Simulation summary

Ag3BiSe4 in I-42m was studied in MS2, where its electronic density of states near the Fermi level (within about 0.2 eV) equals 0.466 states/eV per atom.